[PBEsol] KTlAl2F8 (Cmmm), +2% biaxial strain in the (001) plane: orientationally averaged effective hole mass (harmonic average) = 1.394 m_0, strain energy per atom = 3.097 meV per atom, half-trace of the in-plane stress tensor (compression negative) = 2.235 GPa